r2SCAN meta-GGA run on Mn2Pd3Pt3 in Pmmm, #47 finished: mean atomic volume = 15 Å³/atom
r2SCAN+U run on MnZr4(PO4)6 in R-3, #148 finished: mean atomic volume = 14 Å³/atom